amorphous In-Ga-Zn oxide (In:Ga:Zn = 5:1:6), hydroxyl's O at interstitial H (charge +1)
functional: LAK on r2SCAN geometries
remark: such values missed their lab check; a learned potential made the glass; some sites aren't minima in HSE06; some sites include a lasting rearrangement of the glass
size of the quadrupole coupling C_Q of ¹⁷O (mean over 30 sites): 5.59 MHz
size of the quadrupole coupling C_Q of ¹⁷O (lowest of 30 sites): 3.61 MHz
size of the quadrupole coupling C_Q of ¹⁷O (highest of 30 sites): 7.37 MHz
scatter (1σ) of the size of the quadrupole coupling C_Q of ¹⁷O (over 30 sites): 1.16 MHz
size of the quadrupole coupling C_Q of ¹⁷O (mean over the 11 sites where it's bonded to 2 In and 1 Zn): 5.60 MHz
size of the quadrupole coupling C_Q of ¹⁷O (mean over the 7 sites where it's bonded to 3 In): 5.84 MHz